Simulation summary

We ran DD-RSH-CAM on IrCs3F6 [C2/m] and found that its calculated largest energy gap near the Fermi level is 8.187 eV and its calculated energy gap between occupied and unoccupied states is 8.187 eV.

We ran r2SCAN meta-GGA on NbAlSr2O6 [I4/m] (remark: doubtful) and found that its calculated largest energy gap near the Fermi level is 3.494 eV and its calculated energy gap between occupied and unoccupied states is 3.494 eV.